Compound, Case, Theory, Remark, Result
Ti replacing Cu at the (211) twin in θ CuAl2, "optimal segregation site, A = 0.74 nm² per solute atom", r2SCAN, "a lower, rearranged form isn't counted", solute-to-nearest-Cu distance for the Ti solute 2.43 Å; solute-to-nearest-Al distance for the Ti solute 2.54 Å; V_Voronoi of the Ti solute 13.9 Å3
Cu(111)/bcc Ta(110) CSL heterointerface containing Ti, "most stable site, 1 solute atom per 0.78 nm² of interface area, commensurate at 14:10 surface cells, rotation 10.2°, ε(Ta) = 3.1% and -2.7%", r2SCAN, "an idealized interface, with no sites tried inside the Ta", solute-to-nearest-Cu distance for the Ti solute 2.54 Å; solute-to-nearest-Ta distance for the Ti solute 2.66 Å; QTAIM charge of the Ti solute 1.26 e; Hirshfeld spin moment of the Ti solute 0.00 Bohr magnetons; V_Voronoi of the Ti solute 13.8 Å3
Ti at the coincidence interface of Cu(111) with Ta-terminated WC-type TaN(0001), "most stable site, one solute atom per 0.66 nm², matched at 4:3 surface cells, rotated by 30°, TaN strained by -0.6% and -0.6%", r2SCAN, "an idealized interface, with no sites tried inside the TaN", solute-to-nearest-Cu distance for the Ti solute 2.44 Å; solute-to-nearest-Ta distance for the Ti solute 2.59 Å; QTAIM charge of the Ti solute 1.24 e; Hirshfeld spin moment of the Ti solute 0.45 Bohr magnetons; V_Voronoi of the Ti solute 13.3 Å3
Ti at the Σ13 (510)[001] symmetric tilt grain boundary in fcc Cu, "most stable site, one solute atom per 0.98 nm²", r2SCAN, -, solute-to-nearest-Cu distance for the Ti solute 2.65 Å; QTAIM charge of the Ti solute 1.43 e; Hirshfeld spin moment of the Ti solute 0.72 Bohr magnetons; V_Voronoi of the Ti solute 15.2 Å3